{"formula": "amorphous TiO2 surface with an OH density of 4.1 nm⁻²", "case": "reaction O-H* + Ru(acac)3 → O-Ru(acac)2* + Hacac (Ru(acac)3 = tris(acetylacetonato)ruthenium), 1.46 nm² cell", "xc": "r2SCAN+rVV10", "remark": "this method missed its lab check on barriers; one patch of a glass that a learned potential made; the saddle covers only part of the step", "ETS − E(separated reactants) [eV]": -0.34}
{"formula": "clean (110) facet of W", "case": "reaction HfCp2Cl2 → C10H9Cl2Hf* + H* (by C-H scission; HfCp2Cl2 = dichlorobis(cyclopentadienyl)hafnium) at a full inhibitor layer of aniline (bound by aniline → C6H6N* + ½ H2; 2.0 per nm²), 1.48 nm² cell", "xc": "optB88-vdW//r2SCAN+rVV10", "remark": "not checked against measurements", "ETS − E(separated reactants) [eV]": -0.33, "energy barrier with respect to the adsorbed state [eV]": 0.76, "shift of the transition-state energy by the inhibitor, inhibited less uninhibited surface, each at its best site [eV]": 1.21, "reaction energy from the separated reactants to the adsorbed products [eV]": -1.24}
{"formula": "amorphous Si2N2O slab bearing NH2 (1.7 nm⁻²), OH (3.4 nm⁻²) and NH (3.4 nm⁻²)", "case": "reaction O-H* + Hf(NMe2)4 → O-Hf(NMe2)3* + HNMe2 (with further changes of bonds; Hf(NMe2)4 = tetrakis(dimethylamido)hafnium), 1.18 nm² cell", "xc": "optB88-vdW//r2SCAN+rVV10", "remark": "r2SCAN+rVV10 missed its lab check on barriers; its edge-sharing tetrahedra may be unusually reactive; one patch of a glass that a learned potential made; the slab has a lower form", "ETS − E(separated reactants) [eV]": -1.51, "largest barrier from a minimum on the path itself [eV]": 0.16}
{"formula": "bare (100) face of TiN", "case": "reaction Ru(tmm)(CO)3 → Ru(tmm)(CO)2* + CO* (Ru(tmm)(CO)3 = tricarbonyl(trimethylenemethane)ruthenium) at a full inhibitor layer of aniline (bound by aniline → C6H6N* + ½ H2; 4.5 per nm²), less one molecule per cell,, 1.78 nm² cell", "xc": "rev-vdW-DF2//r2SCAN+rVV10", "remark": "not checked against measurements; from a constrained structure, not a true saddle", "ETS − E(separated reactants) [eV]": 0.63, "energy barrier with respect to the adsorbed state [eV]": 0.78, "shift of the transition-state energy by the inhibitor, inhibited less uninhibited surface, each at its best site [eV]": 0.93}
{"formula": "clean (111) facet of Cu", "case": "reaction [C5H9O2]* + HfCp(NMe2)3 → NMe2* + [C5H9O2]Hf(C5H5)(NMe2)2* (HfCp(NMe2)3 = (cyclopentadienyl)tris(dimethylamido)hafnium) at a full inhibitor layer of pivalic acid (bound by tBuCOOH → C5H9O2* + ½ H2; 3.4 per nm²), less one molecule per cell,, 1.48 nm² cell", "xc": "optB88-vdW//r2SCAN+rVV10", "remark": "not checked against measurements; a lower path may exist", "ETS − E(separated reactants) [eV]": 0.45, "energy barrier with respect to the adsorbed state [eV]": 1.83}
{"formula": "non-crystalline SiCN hydrogenated to 39 at.% H (cell formula Si36N22C28H54)", "case": "reaction Si-N + H2 → Si-H + H-N of one molecule with one Si-N bond, at one 1.77 Å bond picked as typical, with the attacked Si bonded to 1 N and 3 C, and the leaving N to 3 Si at angles of 113° and 119° to the bond", "xc": "PBE0-D3(BJ) on r2SCAN+rVV10 geometries", "remark": "barely checked against measurements; the glass is a bond-switching model; probably about 0.2 eV too low, to judge by coupled cluster on molecules; the highest of 2 saddles", "ETS (vs. free gas + empty glass) [eV]": 2.57, "ΔE‡ relative to the molecule's lowest minimum beside the bond [eV]": 2.69}
{"formula": "amorphous Al2O3 surface with an OH density of 7.2 nm⁻²", "case": "reaction O-H* + WF6 → O-WF5* + HF at a full inhibitor layer of acetic acid (bound by AcOH + OH* → C2H3O2* + H2O; 5.4 per nm²), 1.11 nm² cell", "xc": "ωB97M-V//r2SCAN+rVV10", "remark": "not checked against measurements; an unconfirmed saddle; one patch of a glass that a learned potential made; the reference layer relaxed to a lower form; the slab has a lower form", "ETS − E(separated reactants) [eV]": 2.08, "energy barrier with respect to the adsorbed state [eV]": 2.58, "shift of the transition-state energy by the inhibitor, inhibited less uninhibited surface, each at its best site [eV]": 2.74}
{"formula": "amorphous Ta2O5 surface with an OH density of 4.7 nm⁻²", "case": "reaction O-[C3H9Si]* + Ru(EtCp)2 → O-Ru(EtCp)* + [C3H9Si]EtCp (Ru(EtCp)2 = bis(ethylcyclopentadienyl)ruthenium) at a full inhibitor layer of (dimethylamino)trimethylsilane (bound by SiMe3(NMe2) + H* → SiC3H9* + C2H7N; 3.9 per nm²), 1.27 nm² cell", "xc": "rev-vdW-DF2//r2SCAN+rVV10", "remark": "not checked against measurements; from a constrained structure, not a true saddle; one patch of a glass that a learned potential made; the slab has a lower form", "ETS − E(separated reactants) [eV]": 5.85}